We ran MACE-MPA-0 (machine-learned potential) on cubic CsMnF3 (remark: not the ground state) and found that its K0 is 54 GPa. When Pt2TiCu9 (P4/mmm) is calculated with MACE-MPA-0 (machine-learned potential), the K0 is 143 GPa. We ran PET-OMat-S (machine-learned potential) on alpha′-Ag3In (Pm-3m) and found that its K0 is 76 GPa. When Sr3PBi (No. 221) is calculated with r²SCAN+SOC, the K0 is 32 GPa.